Calculated properties

At the DFT-r2SCAN level, BaPt2Al (Pmmn, no. 59) shows a formation energy of -1.0 eV/atom. According to r2SCAN+rVV10, Ca3ZnO (Pm-3m, no. 221) has a density of 3.06 g/cm³, an energy above competing phases of 53 meV/atom, a cohesive energy of 3.59 eV/atom and a states at Fermi level of 0.52 per eV per atom. According to r2SCAN+rVV10, rock-salt PaAs has a magnetic moment of 0.0 μB/atom. According to r2SCAN+rVV10, Pt2Sb3Te (P-3m1, no. 164) has a bulk modulus of 62 GPa. According to DFT-r2SCAN, Gd2MgPtO6 (P21/c, no. 14) has a density of 8.89 g/cm³, an energy above competing phases of -1 meV/atom and a cohesive energy of 5.97 eV/atom. At the r2SCAN+rVV10 level, MgRh2Sb (Fm-3m, no. 225) (non-spin-polarized) shows a formation energy of -0.5 eV/atom. According to DFT-r2SCAN, Gd2Cu (I4/mmm, no. 139) has a density of 8.38 g/cm³, an energy above competing phases of 11 meV/atom, a cohesive energy of 4.09 eV/atom and a states at Fermi level of 0.66 per eV per atom. At the DFT-r2SCAN level, Pd4InAs (Pmc21, no. 26) shows a volume of 16 Å³/atom.